Calculated properties

According to MACE-MPA-0 (machine-learned potential), KInCl3 (R-3) has a shear modulus (Hill average) of 5.81 GPa, a Young's modulus (Hill average) of 15.52 GPa, an elastic constant C11 of 29.03 GPa, an elastic constant C12 of 15.93 GPa, an elastic constant C13 of 11.02 GPa and an elastic constant C33 of 16.75 GPa.

According to PET-MAD-S 1.6 (machine-learned potential), SrScCuSSe2 (Cmcm) has a shear modulus (Hill average) of 36.02 GPa, a Young's modulus (Hill average) of 89.79 GPa, a Poisson's ratio (Hill average) of 0.246, a longitudinal speed of sound in a polycrystal of 4.663 km/s, a transverse speed of sound in a polycrystal of 2.705 km/s and an elastic Debye temperature of 320.4 K.

At the PET-OMat-S (machine-learned potential) level, Pd2Au2Cu (C2/m) shows a shear modulus (Hill average) of 34.06 GPa, a Young's modulus (Hill average) of 94.80 GPa and a Poisson's ratio (Hill average) of 0.392.

At the rVV10 level, ordered SnTe0.25S1.75 (Fmm2) shows a shear modulus (Hill average) of 12.73 GPa, a Young's modulus (Hill average) of 33.48 GPa, a highest zone-centre vibration of the computed cell of 343.3 cm⁻¹, an energy of mixing from SnS2 and SnTe2 in the P42/nmc structure of 9.672 meV/atom and a Poisson's ratio (Hill average) of 0.315.

According to MACE-MPA-0 (machine-learned potential), Cu2AlTeSe2 (Cmc21) has a shear modulus (Hill average) of 16.47 GPa, a Young's modulus (Hill average) of 44.79 GPa, a Poisson's ratio (Hill average) of 0.360, a longitudinal speed of sound in a polycrystal of 3.847 km/s, a transverse speed of sound in a polycrystal of 1.800 km/s and an elastic Debye temperature of 209.3 K.

At the MACE-MPA-0 (machine-learned potential) level, Na2Sc2Ti3SnO12 (R3) shows a shear modulus (Hill average) of 61.07 GPa, a Young's modulus (Hill average) of 157.6 GPa, an elastic constant C11 of 243.2 GPa, an elastic constant C12 of 105.0 GPa, an elastic constant C13 of 63.43 GPa and an elastic constant C33 of 192.7 GPa.

According to PET-OMat-S+D3(BJ) (machine-learned potential), AsTeS2 (P1) (remark: doubtful: it relaxed to a cell whose proportions differ from the given one's by over 8%) has a shear modulus (Hill average) of 11.86 GPa, a Young's modulus (Hill average) of 27.25 GPa and a Poisson's ratio (Hill average) of 0.148.

According to SevenNet-0+D3(BJ) (machine-learned potential), Ba2CdZnO2S2 (P3m1) has a shear modulus (Hill average) of 19.65 GPa, a Young's modulus (Hill average) of 52.89 GPa, an elastic constant C11 of 80.03 GPa, an elastic constant C12 of 45.28 GPa, an elastic constant C13 of 45.97 GPa and an elastic constant C33 of 80.21 GPa.

According to PET-OMat-S (machine-learned potential), Cd6Te3S2Se (Cm) has a shear modulus (Hill average) of 14.16 GPa, a Young's modulus (Hill average) of 38.11 GPa, a highest zone-centre vibration of the computed cell of 251.8 cm⁻¹, an energy of mixing from Cd6S5Se and Cd6Te5Se in the Cm structure of 17.35 meV/atom, a Poisson's ratio (Hill average) of 0.345 and a longitudinal speed of sound in a polycrystal of 3.376 km/s.

According to HSE06, La3MnGaS7 (P63) (remark: not the ground state) has a shear modulus (Hill average) of 29.16 GPa, a Young's modulus (Hill average) of 74.51 GPa, an elastic constant C11 of 106.8 GPa, an elastic constant C12 of 35.06 GPa, an elastic constant C13 of 44.12 GPa and an elastic constant C33 of 59.73 GPa.

At the SevenNet-l3i5 (machine-learned potential) level, BaMgCu2 (R-3m) shows a shear modulus (Hill average) of 13.73 GPa, a Young's modulus (Hill average) of 37.17 GPa, an elastic constant C11 of 75.02 GPa, an elastic constant C12 of 45.66 GPa, an elastic constant C13 of 23.18 GPa and an elastic constant C33 of 58.18 GPa.

At the PET-OMat-S (machine-learned potential) level, V2CrCo (P4/mmm) shows a shear modulus (Hill average) of 69.68 GPa, a Young's modulus (Hill average) of 187.4 GPa, an elastic constant C11 of 308.8 GPa, an elastic constant C12 of 157.3 GPa, an elastic constant C13 of 139.1 GPa and an elastic constant C33 of 325.7 GPa.

At the PET-MAD-S 1.6 (machine-learned potential) level, HfZrTi2As2 (Cmcm) shows a shear modulus (Hill average) of 60.07 GPa, a Young's modulus (Hill average) of 155.2 GPa, a Poisson's ratio (Hill average) of 0.292, a longitudinal speed of sound in a polycrystal of 5.007 km/s, a transverse speed of sound in a polycrystal of 2.715 km/s and an elastic Debye temperature of 347.4 K.

According to SevenNet-l3i5 (machine-learned potential), Rb2TeO2F4 (C2/m) has a shear modulus (Hill average) of 5.47 GPa, a Young's modulus (Hill average) of 14.71 GPa, a Poisson's ratio (Hill average) of 0.344, a longitudinal speed of sound in a polycrystal of 2.375 km/s, a transverse speed of sound in a polycrystal of 1.158 km/s and an elastic Debye temperature of 146.8 K.

According to PET-OMAD-S (machine-learned potential), Au8Sn (I4/mmm) has a shear modulus (Hill average) of 12.52 GPa, a Young's modulus (Hill average) of 36.48 GPa, an elastic constant C11 of 163.0 GPa, an elastic constant C12 of 127.1 GPa, an elastic constant C13 of 135.2 GPa and an elastic constant C33 of 157.5 GPa.

According to PBEsol, chalcopyrite ZnGeSb2 has a shear modulus (Hill average) of 27.65 GPa, a Young's modulus (Hill average) of 70.48 GPa, an elastic constant C11 of 77.78 GPa, an elastic constant C12 of 39.32 GPa, an elastic constant C13 of 39.28 GPa and an elastic constant C33 of 77.70 GPa.

At the MACE-MPA-0 (machine-learned potential) level, MnCoPdAu6 (Cm) shows a shear modulus (Hill average) of 33.70 GPa, a Young's modulus (Hill average) of 93.53 GPa, a highest zone-centre vibration of the computed cell of 172.5 cm⁻¹, an energy of mixing from Mn2PdAu6 and Co2PdAu6 in the C2/m structure of -1.992 meV/atom, a Poisson's ratio (Hill average) of 0.388 and a longitudinal speed of sound in a polycrystal of 3.451 km/s.

According to EAM (force field), ZrTaW4 (P63mc) has a shear modulus (Hill average) of 98.18 GPa, a Young's modulus (Hill average) of 257.5 GPa, a highest zone-centre vibration of the computed cell of 263.0 cm⁻¹, an energy of mixing from TaW2 and ZrW2 in the P63/mmc structure of -22.16 meV/atom, a Poisson's ratio (Hill average) of 0.311 and a longitudinal speed of sound in a polycrystal of 4.829 km/s.

At the PBEsol level, Cs2Na4CuAgO4 (Cmmm) (remark: doubtful: it relaxed to a cell whose proportions differ from the given one's by over 8%) shows a shear modulus (Hill average) of 9.06 GPa, a Young's modulus (Hill average) of 25.25 GPa, a highest zone-centre vibration of the computed cell of 599.1 cm⁻¹, a median energy of the optical transitions of 5.493 eV, an energy of mixing from CsNa2CuO2 and CsNa2AgO2 in the I4/mmm structure of 3.064 meV/atom and a Poisson's ratio (Hill average) of 0.393.

At the r²SCAN level, Hf2ZrSnO8 (P-42m) shows a shear modulus (Hill average) of 47.40 GPa, a Young's modulus (Hill average) of 133.1 GPa, an energy of mixing from Zr3SnO8 and Hf3SnO8 in the P-43m structure of 0.463 meV/atom, a Poisson's ratio (Hill average) of 0.404, a longitudinal speed of sound in a polycrystal of 5.823 km/s and a transverse speed of sound in a polycrystal of 2.334 km/s.

According to PBEsol, Mg4La4Zn3CdIn4 (P-43m) has a shear modulus (Hill average) of 30.18 GPa, a Young's modulus (Hill average) of 76.62 GPa, a highest zone-centre vibration of the computed cell of 200.4 cm⁻¹, an energy of mixing from MgLaZnIn and MgLaCdIn in the F-43m structure of 0.459 meV/atom, a Poisson's ratio (Hill average) of 0.269 and a longitudinal speed of sound in a polycrystal of 3.950 km/s.

According to MACE-MPA-0 (machine-learned potential), Ni6SnTeSe (I4mm) has a shear modulus (Hill average) of 43.67 GPa, a Young's modulus (Hill average) of 115.8 GPa, an elastic constant C11 of 167.9 GPa, an elastic constant C12 of 82.81 GPa, an elastic constant C13 of 86.90 GPa and an elastic constant C33 of 148.0 GPa.

At the MACE-MPA-0 (machine-learned potential) level, Ag4CoIr3Te8 (R-3m) shows a shear modulus (Hill average) of 20.79 GPa, a Young's modulus (Hill average) of 56.64 GPa, an elastic constant C11 of 96.06 GPa, an elastic constant C12 of 44.28 GPa, an elastic constant C13 of 46.46 GPa and an elastic constant C33 of 171.8 GPa.

At the PET-OMAD-S (machine-learned potential) level, TiAg3Zn12 (P4/mmm) shows a shear modulus (Hill average) of 44.76 GPa, a Young's modulus (Hill average) of 116.8 GPa, an elastic constant C11 of 173.7 GPa, an elastic constant C12 of 38.95 GPa, an elastic constant C13 of 81.78 GPa and an elastic constant C33 of 148.6 GPa.

According to SevenNet-0 (machine-learned potential), VCo3Ni2 (C2/m) (remark: doubtful: it relaxed to a cell whose proportions differ from the given one's by over 8%) has a shear modulus (Hill average) of 55.79 GPa, a Young's modulus (Hill average) of 150.3 GPa, a highest zone-centre vibration of the computed cell of 282.9 cm⁻¹, an energy of mixing from VNi5 and VCo5 in the C2/m structure of 22.53 meV/atom, a Poisson's ratio (Hill average) of 0.347 and a longitudinal speed of sound in a polycrystal of 5.194 km/s.

According to PET-OMat-S+D3(BJ) (machine-learned potential), Sr3Cd2P4 (C2/m) has a shear modulus (Hill average) of 35.03 GPa, a Young's modulus (Hill average) of 86.25 GPa, a Poisson's ratio (Hill average) of 0.231, a longitudinal speed of sound in a polycrystal of 4.619 km/s, a transverse speed of sound in a polycrystal of 2.732 km/s and an elastic Debye temperature of 312.2 K.

According to PET-OMat-S (machine-learned potential), V2MnSn3Si3 (C2) has a shear modulus (Hill average) of 49.56 GPa, a Young's modulus (Hill average) of 130.1 GPa, a highest zone-centre vibration of the computed cell of 337.8 cm⁻¹, a Poisson's ratio (Hill average) of 0.313, a longitudinal speed of sound in a polycrystal of 5.158 km/s and a transverse speed of sound in a polycrystal of 2.692 km/s.

At the N12 level, ZrAuGa (F-43m) shows a shear modulus (Hill average) of 49.04 GPa, a Young's modulus (Hill average) of 130.1 GPa, an elastic constant C11 of 172.8 GPa, an elastic constant C12 of 101.2 GPa, an elastic constant C44 of 60.56 GPa and a Poisson's ratio (Hill average) of 0.327.

According to SevenNet-0+D3(BJ) (machine-learned potential), Y2BiCu3O6 (C2/m) has a shear modulus (Hill average) of 19.95 GPa, a Young's modulus (Hill average) of 56.56 GPa, a highest zone-centre vibration of the computed cell of 684.6 cm⁻¹, an energy of mixing from YCuO2 and BiCuO2 in the R-3m structure of -3.573 meV/atom, a Poisson's ratio (Hill average) of 0.418 and a longitudinal speed of sound in a polycrystal of 4.923 km/s.

At the PET-OMat-S (machine-learned potential) level, HfPdCuSi2 (I-4m2) shows a shear modulus (Hill average) of 49.55 GPa, a Young's modulus (Hill average) of 134.3 GPa, an elastic constant C11 of 179.2 GPa, an elastic constant C12 of 138.7 GPa, an elastic constant C13 of 132.2 GPa and an elastic constant C33 of 243.3 GPa.

According to SevenNet-l3i5 (machine-learned potential), AgCuF3 (Pnma) has a shear modulus (Hill average) of 12.62 GPa, a Young's modulus (Hill average) of 35.71 GPa, a Poisson's ratio (Hill average) of 0.414, a longitudinal speed of sound in a polycrystal of 3.809 km/s, a transverse speed of sound in a polycrystal of 1.457 km/s and an elastic Debye temperature of 210.6 K.

At the MACE-MPA-0 (machine-learned potential) level, NiSnSb (Pmn21) (remark: doubtful: it relaxed to a cell whose proportions differ from the given one's by over 8%) shows a shear modulus (Hill average) of 29.45 GPa, a Young's modulus (Hill average) of 78.87 GPa, a Poisson's ratio (Hill average) of 0.339, a longitudinal speed of sound in a polycrystal of 3.922 km/s, a transverse speed of sound in a polycrystal of 1.935 km/s and an elastic Debye temperature of 234.2 K.